DFT results

r2SCAN+D3(BJ) predicts that a Ga$_{Pt}$ center (site 2 of 3) in trigonal Pt$_{3}$Se$_{5}$Te [P3m1] (1 out of 12) has a lattice constant a of 3.790 Å, a lattice constant c of 15.44 Å, a mean distance from the doped site to its 6 nearest neighbours of 2.597 Å and a change in volume per atom of -0.382 %.

SevenNet-l3i5+D3(BJ) (machine-learned potential) predicts that monoclinic Mg$_{2}$O$_{3}$Zn [P2$_{1}$/m] has a volume of 9.5 Å³/atom.

DFT-PBEsol predicts that orthorhombic PtSi$_{2}$Ti(010) [Pmn2$_{1}$] (film thickness 11.2 Å) has a surface energy of 1.76 J/m2.

DFT-PBEsol predicts that triclinic In$_{8}$PSb$_{7}$ [P1] has a lattice constant a of 4.566 Å, a lattice constant b of 7.885 Å and a lattice constant c of 15.75 Å.

HSE06@PBE predicts that the (010) surface of KLiAu2S2 [Amm2] (14.7 Å film) (remark: doubtful: the cells may differ in a second way, such as a distortion that only some of them made, so their differences needn't come from the stated change) has a theoretical band gap of 2.48 eV.

DFT-r2SCAN gives tetragonal InN$_{3}$Sc$_{2}$(110) [I4/mmm] (film thickness 6.7 Å) (remark: doubtful: it includes the strain energy of another functional's geometry) a surface energy of 1.09 J/m2.

PBE+D3 gives an In$_{Mg}$ center in rhombohedral MgN$_{2}$Si [R$\bar{3}$m] (1 out of 7) a substitution energy of 6.28 eV.

DFT-r2SCAN predicts that a neutral V$_{Ti}$ center in L12 Rh$_{3}$Ti (titanium-rich, 32 atoms/cell) (remark: doubtful) has a formation energy of 4.91 eV.

DFT-PBE predicts that tetragonal HfO$_{4}$Ti(100) [I$\bar{4}$m2] (film thickness 3.9 Å) has a surface energy of 0.61 J/m2.

DFT-PBEsol predicts that the (11-20) surface of ScAuSi [P-6m2] (6.3 Å film) has a surface energy of 1.65 J/m2.

revTPSS gives a sheet of ZrNCl an ionization potential of 6.66 eV.

BLYP gives the (111) surface of Mo [Im-3m] (6.3 Å film) a theoretical band gap of 0.00 eV. Measurements on bulk Mo (Im-3m) find a band gap of 0 eV (a metal, no gap).